Simulation summary

Crystal	Space group	Method	Excess of the smallest direct bandgap over the fundamental bandgap at the DD-r2SCANH level [eV]
rhombohedral B2GaO6Y	R-3	DD-r2SCANH with spin-orbit coupling	0.20
BeSiSe3	Cc	DD-r2SCANH with spin-orbit coupling	0.01
orthorhombic Cs3Hf2O6Tl	Ama2	DD-r2SCANH with spin-orbit coupling	0.00
tetragonal Li2Se4W	I-4	DD-r2SCANH with spin-orbit coupling	0.42
Ti2TeO6	C2	DD-r2SCANH with spin-orbit coupling	0.29
chalcopyrite AgGaSe2	I-42d	DD-r2SCANH with spin-orbit coupling	0.00
monoclinic Li5NbO5	C2/m	DD-r2SCANH with spin-orbit coupling	0.13
Mg2ScNbO6	R3	DD-r2SCANH with spin-orbit coupling	0.15
rhombohedral C3N6Sc2	R-3c	DD-r2SCANH	0.04
trigonal AlB3CaO7	P3m1	DD-r2SCANH	0.00
beta-O7Si2Y2	C2/m	DD-r2SCANH with spin-orbit coupling	0.00
BaSbSe2F	P21	DD-r2SCANH with spin-orbit coupling	0.09
orthorhombic AsGa2LiTe2	Cmc21	DD-r2SCANH with spin-orbit coupling	0.00
tetragonal CuGaTe4Zn2	I-4	DD-r2SCANH with spin-orbit coupling	0.00
Cs2RuOs(CN)6	Fm-3m	DD-r2SCANH with spin-orbit coupling	0.03
orthorhombic C2CuN3	Cmcm	DD-r2SCANH with spin-orbit coupling	0.16
tetragonal La2O2Te	I4/mmm	DD-r2SCANH with spin-orbit coupling	0.18
HfGeO4	Cmmm	DD-r2SCANH with spin-orbit coupling	0.00
rhombohedral F6HgSi	R-3	DD-r2SCANH with spin-orbit coupling	0.23
MgAl2Se4	I-42m	DD-r2SCANH with spin-orbit coupling	0.00
Cs2PbSi	I41/a	DD-r2SCANH with spin-orbit coupling	0.04
Al2Ge2O7	P2/m	DD-r2SCANH with spin-orbit coupling	0.00
rhombohedral K3S3SeTa	R3m	DD-r2SCANH with spin-orbit coupling	0.00
alpha-LiMgP	-	DD-r2SCANH	1.31
cubic O4Tl3V	I-43m	DD-r2SCANH with spin-orbit coupling	0.39
Li2PbTeO6	R3	DD-r2SCANH with spin-orbit coupling	0.18
kesterite Ag2GeS4Zn	-	DD-r2SCANH with spin-orbit coupling	0.00
Li2CdBr4	Cmmm	DD-r2SCANH with spin-orbit coupling	0.04
monoclinic Ga3InO6	Cm	DD-r2SCANH with spin-orbit coupling	0.28
orthorhombic La2O4Zn	Pnma	DD-r2SCANH with spin-orbit coupling	0.04
pyrochlore O7Y2Zr2	-	DD-r2SCANH with spin-orbit coupling	0.02
β-O2Se	Pmc21	DD-r2SCANH with spin-orbit coupling	0.24